With r²SCAN, we obtain for Cu3Au-type SnPd₃ a Fermi velocity vF of 3.81 10⁵ m/s.